mBJ run on Cs2MgCdAg2S4 in C222 (remark: doubtful) finished: hole mass (harmonic mean over directions) = 1.336 m_e
WC run on aluminum nitride in Fm-3m, uniaxial strain ε = -0.75% along [001] finished: hole mass (harmonic mean over directions) = 0.629 m_e
DFT-r2SCAN run on Rb2Pt3S4 in Fmmm finished: hole mass (harmonic mean over directions) = 0.991 m_e
rVV10 run on C4H5N2O3P in P2_1/c (remark: doubtful) finished: hole mass (harmonic mean over directions) = 2.648 m_e